Computed values

| Compound | Symmetry | Functional | Result |
|---|---|---|---|
| LaBiO₃ | #161 | r2SCAN with spin–orbit coupling | hole-band spin splitting 5 meV; spin-splitting energy ΔE (CB) 280 meV; CB spin-splitting coefficient α 1.2 eV Å |
| Cs₂(N₃)Br | #127 | r2SCAN with spin–orbit coupling | hole-band spin splitting 0.00 meV; valence-band linear Rashba/Dresselhaus spin-splitting coefficient 0.00 eV Å; spin-splitting energy ΔE (CB) 0.00 meV; CB spin-splitting coefficient α 0.00 eV Å |
| Ca₄Bi₂O | #11 | r2SCAN with spin–orbit coupling | hole-band spin splitting 0.00 meV; valence-band linear Rashba/Dresselhaus spin-splitting coefficient 0.00 eV Å; spin-splitting energy ΔE (CB) 0.00 meV; CB spin-splitting coefficient α 0.00 eV Å |
| Li₃CoH₆ | #12 | r2SCAN with spin–orbit coupling | hole-band spin splitting 0.00 meV; valence-band linear Rashba/Dresselhaus spin-splitting coefficient 0.00 eV Å; spin-splitting energy ΔE (CB) 0.00 meV; CB spin-splitting coefficient α 0.00 eV Å |